r2SCAN predicts that a neutral Cd vacancy in Mg2Ag3Cd3 in P-6m2 (24-atom cell) has a mean outward displacement of first-shell atoms from the defect site of -0.055 Å and a displacement d_max of the most displaced host atom of 0.190 Å.
r2SCAN gives a neutral N vacancy defect (site 6 of 7) in Ga3Al5N7As in Cm (32-atom simulation cell) a mean outward displacement of first-shell atoms from the defect site of -0.067 Å and a displacement d_max of the most displaced host atom of 0.099 Å.
r2SCAN gives a neutral C vacancy defect (site 1 of 3) in ordered Ta0.6Nb0.4C in Immm (50-atom simulation cell) a mean outward displacement of first-shell atoms from the defect site of 0.056 Å and a displacement d_max of the most displaced host atom of 0.070 Å.
r2SCAN+rVV10 gives a neutral Se vacancy defect (site 1 of 2) in NbW3S4Se4 in P-6m2 (36-atom simulation cell) a mean outward displacement of first-shell atoms from the defect site of -0.077 Å and a displacement d_max of the most displaced host atom of 0.090 Å.
r2SCAN predicts that a neutral Cu-on-Pd antisite in intermetallic PtPdCu6 in P4/mmm (32-atom simulation cell) has a mean outward displacement of first-shell atoms from the defect site of -0.034 Å and a displacement d_max of the most displaced host atom of 0.035 Å.
r2SCAN+D3(BJ) predicts that a neutral Ca vacancy defect in calcium tin sulfide CaSn2S5 in Pmmn (32-atom simulation cell) has a mean outward displacement of first-shell atoms from the defect site of -0.366 Å and a displacement d_max of the most displaced host atom of 0.577 Å.
r2SCAN+D3(BJ) gives a neutral Se vacancy (site 4 of 4) in Pt5S5Se4Te in P3m1 (45-atom cell) a mean outward displacement of first-shell atoms from the defect site of -0.027 Å and a displacement d_max of the most displaced host atom of 0.133 Å.
HSE06 predicts that a neutral O vacancy (next to 2 Ga and 1 Ta) in GaTaO4 in Pnc2 (24-atom cell) has a mean outward displacement of first-shell atoms from the defect site of -0.137 Å and a displacement d_max of the most displaced host atom of 0.678 Å.
PBEsol predicts that a neutral vanadium vacancy defect in LaV2Si2C in P4/mmm (24-atom simulation cell) has a mean outward displacement of first-shell atoms from the defect site of -0.014 Å and a displacement d_max of the most displaced host atom of 0.036 Å.
r2SCAN predicts that a neutral Si-on-Cu antisite (next to 2 Cu and 1 Si) in calcium copper silicide Ca3Cu4Si2 in C2/m (27-atom simulation cell) has a mean outward displacement of first-shell atoms from the defect site of -0.061 Å and a displacement d_max of the most displaced host atom of 0.096 Å.
r2SCAN gives a neutral Sc vacancy defect (13-fold site) in intermetallic Mg3Sc4Rh in P4/mmm (32-atom simulation cell) a mean outward displacement of first-shell atoms from the defect site of -0.074 Å and a displacement d_max of the most displaced host atom of 0.958 Å.
PBEsol predicts that a neutral B vacancy defect (site 1 of 2) in Cd5B3O9Cl in Cm (36-atom simulation cell) has a mean outward displacement of first-shell atoms from the defect site of -0.405 Å and a displacement d_max of the most displaced host atom of 1.058 Å.
r2SCAN gives a neutral Al-on-Zn antisite in intermetallic LaZnAl in Pnma (24-atom simulation cell) a mean outward displacement of first-shell atoms from the defect site of 0.020 Å and a displacement d_max of the most displaced host atom of 0.053 Å.
r2SCAN+D3(BJ) predicts that a neutral S-on-Sn antisite in ZrSnS2Te2 in P-3m1 (24-atom cell) has a mean outward displacement of first-shell atoms from the defect site of -0.128 Å and a displacement d_max of the most displaced host atom of 0.135 Å.
r2SCAN predicts that a neutral P vacancy defect (site 2 of 2) in Ga2Al2P3Sb in Amm2 (32-atom simulation cell) has a mean outward displacement of first-shell atoms from the defect site of -0.032 Å and a displacement d_max of the most displaced host atom of 0.322 Å.
r2SCAN gives a neutral W-on-Al antisite (next to 6 Al and 6 V) in vanadium tungsten aluminum carbide V3WAl2C2 in P3m1 (32-atom simulation cell) a mean outward displacement of first-shell atoms from the defect site of 0.004 Å and a displacement d_max of the most displaced host atom of 0.028 Å.